DFT results

| Formula | Space group | Case | Functional | Remark | Result |
|---|---|---|---|---|---|
| ordered Hf<sub>0.5</sub>Zr<sub>0.5</sub>O<sub>2</sub> | No. 7 | nearest-neighbor N<sub>O</sub>–Sr<sub>Hf</sub> pair, an ordered alloy, in its lowest form at each charge | DD-r2SCAN | not checked against measurements | trace of the relaxation volume tensor for q = +2, E<sub>F</sub> at the VBM 17.3 Å3; relaxation volume of the defect with charge +2, electron chemical potential at the CBM 21.6 Å3 |
| sapphire (Al<sub>2</sub>O<sub>3</sub>) | - | nearest-neighbor Ca<sub>Al</sub>–N<sub>O</sub> pair, in its lowest form at each charge | DD-r2SCAN | not checked against measurements | defect relaxation volume for q = 0 14.3 Å3; formation energy sensitivity to equibiaxial tensile strain in the (001) plane for the defect with charge 0, ∂E<sub>form</sub>/∂ε -383 meV/%; rate of change of the formation energy with uniaxial-stress tensile strain along [100], q = 0, lowest value over orientations -214 meV/%; highest slope of formation energy vs. tensile strain among defect orientations, uniaxial stress along [100], charge 0 -86 meV/% |
| As1 Ga1 | - | point defect Ga<sub>i</sub>, in its lowest form at each charge | HSE06 | - | trace of the relaxation volume tensor for q = +1, E<sub>F</sub> at the VBM 21.0 Å3; relaxation volume of the defect with charge +1, electron chemical potential at the CBM 39.8 Å3; change in formation energy per unit tensile biaxial strain in the (001) plane for charge state +1 with the Fermi level at the valence band maximum -109 meV/%; strain coefficient of the formation energy for uniaxial stress along [110], tension positive, charge state q = +1, E<sub>F</sub> = VBM -53 meV/% |
| 4H-SiC | P63mc | C on Si's site next to Si on C's site, in its lowest form at each charge | DD-r2SCAN | not checked against measurements | defect relaxation volume for q = 0 4.8 Å3; formation energy sensitivity to equibiaxial tensile strain in the (001) plane for the defect with charge 0, ∂E<sub>form</sub>/∂ε -124 meV/%; rate of change of the formation energy with uniaxial-stress tensile strain along [100], q = 0, lowest value over orientations -52 meV/%; highest slope of formation energy vs. tensile strain among defect orientations, uniaxial stress along [100], charge 0 -45 meV/% |
| Ga1 N1 | - | nearest-neighbor Mn<sub>Ga</sub>–S<sub>N</sub> pair, in its lowest form at each charge | DD-r2SCAN | the pair may not be bound; not checked against measurements | trace of the relaxation volume tensor for q = +2, E<sub>F</sub> at the VBM 12.0 Å3; relaxation volume of the defect with charge +2, electron chemical potential at the CBM 24.0 Å3; change in formation energy per unit tensile biaxial strain in the (001) plane for charge state +2 with the Fermi level at the valence band maximum -365 meV/%; strain sensitivity of the defect formation energy under [100] uniaxial tensile stress, signed minimum over orientations (q = +2, Fermi level at VBM) -147 meV/%; maximum strain derivative of the defect formation energy over orientations, uniaxial tension along [100], charge state +2, Fermi level at the VBM -75 meV/% |
| Si | - | nearest-neighbor Pt<sub>Si</sub>–F<sub>i</sub> pair, in its lowest form at each charge | DD-r2SCAN | - | defect relaxation volume for q = 0 11.1 Å3; minimum dE_f/dε over defect orientations for biaxial tensile strain in the (001) plane, charge state 0 -131 meV/%; biaxial strain coefficient of the defect formation energy ((001) plane, tensile positive), highest value over all orientations, charge state 0 2 meV/%; rate of change of the formation energy with uniaxial-stress tensile strain along [110], q = 0, lowest value over orientations -133 meV/%; highest slope of formation energy vs. tensile strain among defect orientations, uniaxial stress along [110], charge 0 10 meV/% |
| C-type Sc<sub>2</sub>O<sub>3</sub> | - | nearest-neighbor Al<sub>Sc</sub>–Zr<sub>Sc</sub> pair, in its lowest form at each charge | HSE06 | not checked against measurements | defect relaxation volume for q = 0 -5.2 Å3 |
| monoclinic ZrO2 | P21/c | Ti on Zr's site next to a vacancy of O, in its lowest form at each charge | HSE06 | not checked against measurements | trace of the relaxation volume tensor for q = +1, E<sub>F</sub> at the VBM -3.5 Å3; relaxation volume of the defect with charge +1, electron chemical potential at the CBM -4.1 Å3 |
| α-quartz SiO<sub>2</sub> | No. 154 | nearest-neighbor C<sub>Si</sub>–S<sub>O</sub> pair, in its lowest form at each charge | HSE06 | not checked against measurements | defect relaxation volume for q = 0 -13.5 Å3; formation energy sensitivity to equibiaxial tensile strain in the (001) plane for the defect with charge 0, ∂E<sub>form</sub>/∂ε 42 meV/%; rate of change of the formation energy with uniaxial-stress tensile strain along [100], q = 0, lowest value over orientations -4 meV/%; highest slope of formation energy vs. tensile strain among defect orientations, uniaxial stress along [100], charge 0 68 meV/% |
| Ir1 Si1 | No. 62 | interstitial Ar (Ar<sub>i</sub>) diffusion, on the way Ar takes a site of Si and pushes that atom out, at the highest saddle for diffusion within the (001) plane, Ar next to 3 Ir and 3 Si, host Ir/Si displaced off the lattice sites | r²SCAN | rough, from a coarse k-mesh | relaxation volume 29.4 Å3 |
| O1 Zn1 | - | nearest-neighbor S<sub>O</sub>–V<sub>Zn</sub> pair, in its lowest form at each charge | DD-r2SCAN | not checked against measurements | trace of the relaxation volume tensor for q = +1, E<sub>F</sub> at the VBM 7.7 Å3; relaxation volume of the defect with charge +1, electron chemical potential at the CBM 10.2 Å3; change in formation energy per unit tensile biaxial strain in the (001) plane for charge state +1 with the Fermi level at the valence band maximum -96 meV/%; strain sensitivity of the defect formation energy under [100] uniaxial tensile stress, signed minimum over orientations (q = +1, Fermi level at VBM) -54 meV/%; maximum strain derivative of the defect formation energy over orientations, uniaxial tension along [100], charge state +1, Fermi level at the VBM 10 meV/% |
| monoclinic HfO2 | P21/c | Ca on Hf's site next to interstitial H, in its lowest form at each charge | HSE06 | the pair may not be bound; not checked against measurements | trace of the relaxation volume tensor for q = -3, E<sub>F</sub> at the VBM 12.2 Å3; relaxation volume of the defect with charge -3, electron chemical potential at the CBM 12.0 Å3; change in formation energy per unit tensile biaxial strain in the (001) plane for charge state -3 with the Fermi level at the valence band maximum -278 meV/%; strain coefficient of the formation energy for uniaxial stress along [100], tension positive, charge state q = -3, E<sub>F</sub> = VBM -185 meV/% |
| Ni | Fm-3m | In on Ni's site next to a vacancy of Ni, in the lowest form on its migration path | PBEsol | the same calculation in RPBE missed its lab check | relaxation volume 4.3 Å3 |
| beta-Ga<sub>2</sub>O<sub>3</sub> | - | nearest-neighbor Fe<sub>Ga</sub>–Li<sub>i</sub> pair, in its lowest form at each charge | DD-r2SCAN | not checked against measurements | trace of the relaxation volume tensor for q = +1, E<sub>F</sub> at the VBM 7.6 Å3; relaxation volume of the defect with charge +1, electron chemical potential at the CBM 14.8 Å3 |
| Ni1 Si2 | No. 225 | Cl at a vacancy of Si near Si on Ni's site | r²SCAN | the real crystal may never be dilute in its defects | relaxation volume V<sub>rel</sub> calculated with a supercell of 192 lattice sites 19.4 Å3; shortest defect–Ni distance 2.35 Å; Bader net charge of the chlorine atom forming the defect -0.64 e |
| diamond-cubic Ge | Fd-3m | As on Ge's site next to In on Ge's site, in its lowest form at each charge | HSE06 | - | defect relaxation volume for q = 0 11.8 Å3; formation energy sensitivity to equibiaxial tensile strain in the (001) plane for the defect with charge 0, ∂E<sub>form</sub>/∂ε -69 meV/%; rate of change of the formation energy with uniaxial-stress tensile strain along [110], q = 0, lowest value over orientations -36 meV/%; highest slope of formation energy vs. tensile strain among defect orientations, uniaxial stress along [110], charge 0 -32 meV/% |
| zinc-blende GaP | F-43m | S on P's site next to interstitial H, in its lowest form at each charge | HSE06 | not checked against measurements | defect relaxation volume for q = 0 6.1 Å3; formation energy sensitivity to equibiaxial tensile strain in the (001) plane for the defect with charge 0, ∂E<sub>form</sub>/∂ε -38 meV/%; rate of change of the formation energy with uniaxial-stress tensile strain along [110], q = 0, lowest value over orientations -27 meV/%; highest slope of formation energy vs. tensile strain among defect orientations, uniaxial stress along [110], charge 0 -10 meV/% |
| sinoite (Si<sub>2</sub>N<sub>2</sub>O) | - | point defect Be<sub>i</sub>, in the lowest form on its migration path | r²SCAN | a rival form or path lies close; not checked against measurements | trace of the relaxation volume tensor for q = +2, E<sub>F</sub> at the VBM -4.1 Å3; relaxation volume of the defect with charge +2, electron chemical potential at the CBM 17.2 Å3 |
| zircon-type HfSiO<sub>4</sub> | - | nearest-neighbor La<sub>Hf</sub>–Ti<sub>Hf</sub> pair, in its lowest form at each charge | r²SCAN | not checked against measurements | trace of the relaxation volume tensor for q = -1, E<sub>F</sub> at the VBM 12.1 Å3; relaxation volume of the defect with charge -1, electron chemical potential at the CBM 8.1 Å3; change in formation energy per unit tensile biaxial strain in the (001) plane for charge state -1 with the Fermi level at the valence band maximum -214 meV/%; strain sensitivity of the defect formation energy under [100] uniaxial tensile stress, signed minimum over orientations (q = -1, Fermi level at VBM) -102 meV/%; maximum strain derivative of the defect formation energy over orientations, uniaxial tension along [100], charge state -1, Fermi level at the VBM -101 meV/% |
| Al1 N1 | - | nearest-neighbor Si<sub>Al</sub>–Zr<sub>Al</sub> pair, in its lowest form at each charge | DD-r2SCAN | not checked against measurements | trace of the relaxation volume tensor for q = +1, E<sub>F</sub> at the VBM 6.2 Å3; relaxation volume of the defect with charge +1, electron chemical potential at the CBM 13.2 Å3; change in formation energy per unit tensile biaxial strain in the (001) plane for charge state +1 with the Fermi level at the valence band maximum -115 meV/%; strain sensitivity of the defect formation energy under [100] uniaxial tensile stress, signed minimum over orientations (q = +1, Fermi level at VBM) -74 meV/%; maximum strain derivative of the defect formation energy over orientations, uniaxial tension along [100], charge state +1, Fermi level at the VBM -12 meV/% |
| Cd1 Te1 | - | nearest-neighbor Cl<sub>Te</sub>–V<sub>Cd</sub> pair, in its lowest form at each charge | HSE06 | not checked against measurements | trace of the relaxation volume tensor for q = -1, E<sub>F</sub> at the VBM -28.2 Å3; relaxation volume of the defect with charge -1, electron chemical potential at the CBM -41.9 Å3; change in formation energy per unit tensile biaxial strain in the (001) plane for charge state -1 with the Fermi level at the valence band maximum 49 meV/%; strain sensitivity of the defect formation energy under [110] uniaxial tensile stress, signed minimum over orientations (q = -1, Fermi level at VBM) 16 meV/%; maximum strain derivative of the defect formation energy over orientations, uniaxial tension along [110], charge state -1, Fermi level at the VBM 33 meV/% |
| zinc-blende BN | - | nearest-neighbor Be<sub>B</sub>–Be<sub>B</sub> pair, in its lowest form at each charge | HSEsol | the spin is unsure; not checked against measurements | defect relaxation volume for q = 0 5.2 Å3; minimum dE_f/dε over defect orientations for biaxial tensile strain in the (001) plane, charge state 0 -247 meV/%; biaxial strain coefficient of the defect formation energy ((001) plane, tensile positive), highest value over all orientations, charge state 0 -128 meV/%; rate of change of the formation energy with uniaxial-stress tensile strain along [110], q = 0, lowest value over orientations -140 meV/%; highest slope of formation energy vs. tensile strain among defect orientations, uniaxial stress along [110], charge 0 10 meV/% |
| cubic Y<sub>2</sub>O<sub>3</sub> | No. 206 | nearest-neighbor Ge<sub>Y</sub>–Ge<sub>Y</sub> pair, in its lowest form at each charge | HSE06 | not checked against measurements | defect relaxation volume for q = 0 -5.0 Å3; minimum dE_f/dε over defect orientations for biaxial tensile strain in the (001) plane, charge state 0 23 meV/%; biaxial strain coefficient of the defect formation energy ((001) plane, tensile positive), highest value over all orientations, charge state 0 66 meV/%; rate of change of the formation energy with uniaxial-stress tensile strain along [110], q = 0, lowest value over orientations -10 meV/%; highest slope of formation energy vs. tensile strain among defect orientations, uniaxial stress along [110], charge 0 53 meV/% |
| zinc-blende InP | F-43m | Mg on In's site next to P on In's site, in its lowest form at each charge | DD-r2SCAN | - | defect relaxation volume for q = 0 -13.6 Å3; minimum dE_f/dε over defect orientations for biaxial tensile strain in the (001) plane, charge state 0 46 meV/%; biaxial strain coefficient of the defect formation energy ((001) plane, tensile positive), highest value over all orientations, charge state 0 63 meV/%; rate of change of the formation energy with uniaxial-stress tensile strain along [110], q = 0, lowest value over orientations -5 meV/%; highest slope of formation energy vs. tensile strain among defect orientations, uniaxial stress along [110], charge 0 60 meV/% |